{"formula": "Ni(iPr-amd)2 adsorbed on Ni-terminated δ-Ni2Si(100) (axes b < a < c)", "case": "iPr-amd: N,N'-diisopropylacetamidinate", "xc": "detailed balance with unit sticking on r2SCAN+rVV10//rev-vdW-DF2", "remark": "the same calculation in rev-vdW-DF2 missed its lab check on binding energies", "lg(k_des/s⁻¹) at T = 200 °C": -16.3, "lg(k_des/s⁻¹) at T = 300 °C": -9.6, "lg(k_des/s⁻¹) at T = 400 °C": -5.0}
{"formula": "cyclo[CH2CH2CH2CHCH] adsorbed on Mo(111)", "xc": "detailed balance with unit sticking on r2SCAN+rVV10//rev-vdW-DF2", "remark": "the same calculation in rev-vdW-DF2 missed its lab check on binding energies", "lg(k_des/s⁻¹) at T = 200 °C": -3.1, "lg(k_des/s⁻¹) at T = 300 °C": 0.6, "lg(k_des/s⁻¹) at T = 400 °C": 3.1}
{"formula": "Co(acac)3 adsorbed on Al/Co-terminated CoAl(110)", "case": "acac: acetylacetonate", "xc": "detailed balance with unit sticking on rev-vdW-DF2", "remark": "this method missed its lab check on binding energies", "lg(k_des/s⁻¹) at T = 200 °C": -1.8, "lg(k_des/s⁻¹) at T = 300 °C": 2.5, "lg(k_des/s⁻¹) at T = 400 °C": 5.5}
{"formula": "Al(CH3O)Cl2 adsorbed on the Al-terminated Al3Ta(110) surface", "xc": "detailed balance with unit sticking on optB88-vdW//rev-vdW-DF2", "remark": "the same calculation in rev-vdW-DF2 missed its lab check on binding energies", "lg(k_des/s⁻¹) at T = 200 °C": -11.7, "lg(k_des/s⁻¹) at T = 300 °C": -6.6, "lg(k_des/s⁻¹) at T = 400 °C": -3.1}
{"formula": "ring fragment cyclo[C(C(CH2)(CH3))CHCHC(CH3)CHCH] adsorbed on the Ru(0001) facet", "xc": "detailed balance with unit sticking on optB88-vdW//rev-vdW-DF2", "remark": "the same calculation in rev-vdW-DF2 missed its lab check on binding energies", "lg(k_des/s⁻¹) at T = 200 °C": -18.8, "lg(k_des/s⁻¹) at T = 300 °C": -11.9, "lg(k_des/s⁻¹) at T = 400 °C": -7.2}
{"formula": "BH3 on the (211) surface of rhodium", "xc": "detailed balance with unit sticking on rev-vdW-DF2", "remark": "this method missed its lab check on binding energies", "lg(k_des/s⁻¹) at T = 200 °C": -12.5, "lg(k_des/s⁻¹) at T = 300 °C": -7.4, "lg(k_des/s⁻¹) at T = 400 °C": -3.9}
{"formula": "CH4 on Si-terminated RhSi(011) in the MnP structure, indexed with b < a < c", "xc": "detailed balance with unit sticking on optB88-vdW//rev-vdW-DF2", "remark": "the same calculation in rev-vdW-DF2 missed its lab check on binding energies", "lg(k_des/s⁻¹) at T = 200 °C": 10.8, "lg(k_des/s⁻¹) at T = 300 °C": 11.0, "lg(k_des/s⁻¹) at T = 400 °C": 11.1}
{"formula": "Al(CH3CH(CH2)CH3)2(N(CH3)2) adsorbed on Al-terminated Al3Ti(110)", "xc": "detailed balance with unit sticking on optB88-vdW//rev-vdW-DF2", "remark": "the same calculation in rev-vdW-DF2 missed its lab check on binding energies", "lg(k_des/s⁻¹) at T = 200 °C": -0.7, "lg(k_des/s⁻¹) at T = 300 °C": 2.7, "lg(k_des/s⁻¹) at T = 400 °C": 5.2}
{"formula": "NH3 on Si-terminated tetragonal MoSi2(112)", "xc": "detailed balance with unit sticking on r2SCAN+rVV10//rev-vdW-DF2", "remark": "the same calculation in rev-vdW-DF2 missed its lab check on binding energies", "lg(k_des/s⁻¹) at T = 200 °C": 4.9, "lg(k_des/s⁻¹) at T = 300 °C": 6.7, "lg(k_des/s⁻¹) at T = 400 °C": 8.0}
{"formula": "AlH2(N(CH3)2)/NiAl(110) (Al/Ni termination)", "xc": "detailed balance with unit sticking on RPBE//rev-vdW-DF2", "remark": "the same calculation in rev-vdW-DF2 missed its lab check on binding energies", "lg(k_des/s⁻¹) at T = 200 °C": 4.1, "lg(k_des/s⁻¹) at T = 300 °C": 6.5, "lg(k_des/s⁻¹) at T = 400 °C": 8.2}
{"formula": "adsorbed SiH4 on the Si termination of C49-TiSi2(021) (indexed with a < c < b)", "xc": "detailed balance with unit sticking on r2SCAN+rVV10//rev-vdW-DF2", "remark": "the same calculation in rev-vdW-DF2 missed its lab check on binding energies", "lg(k_des/s⁻¹) at T = 200 °C": 13.2, "lg(k_des/s⁻¹) at T = 300 °C": 13.4, "lg(k_des/s⁻¹) at T = 400 °C": 13.6}
{"formula": "HCN on the (111) surface of iridium", "xc": "detailed balance with unit sticking on rev-vdW-DF2", "remark": "this method missed its lab check on binding energies", "lg(k_des/s⁻¹) at T = 200 °C": 2.4, "lg(k_des/s⁻¹) at T = 300 °C": 5.0, "lg(k_des/s⁻¹) at T = 400 °C": 6.7}